{"formula": "Au(111) (clean surface)", "case": "ordered monolayer of the carboxylic acid C19H38O2 (R-COOH → RCOO* + ½ H2, R = octadecyl), molecular coverage 4.58 nm⁻², 1 per periodic cell", "xc": "optB88-vdW on rev-vdW-DF2 geometries", "remark": "not checked against measurements; without the herringbone reconstruction", "ΔE_rxn per molecule (vs uncoated surface + gas, negative if favourable) [eV]": -1.90}
{"formula": "Mn adatom on free-standing graphene with a 21.8° tilt grain boundary of pentagon-heptagon pairs", "xc": "HSE06+rVV10 on r2SCAN+rVV10 geometries", "remark": "the same calculation in r2SCAN+rVV10 missed its lab check", "E_sheet + E_free atom − E_sheet+atom at the most stable site [eV]": 0.73, "ETS (through-sheet penetration, free atom = 0) [eV]": 5.21, "energy change from an adatom on the pristine sheet to the most stable site [eV]": -0.70, "energy of the penetration transition state referenced to the adatom on the pristine sheet [eV]": 5.24}